Simulation summary

At the PET-MAD-S 1.6+D3(BJ) (machine-learned potential) level, AgHg2AlTe4 (space group I-42m) shows a Hill shear modulus of 12.82 GPa, a Hill Young's modulus EH of 35.12 GPa, a stiffness matrix element C11 of 55.34 GPa, a stiffness matrix element C12 of 41.26 GPa, a stiffness matrix element C13 of 40.02 GPa and a stiffness matrix element C33 of 52.45 GPa.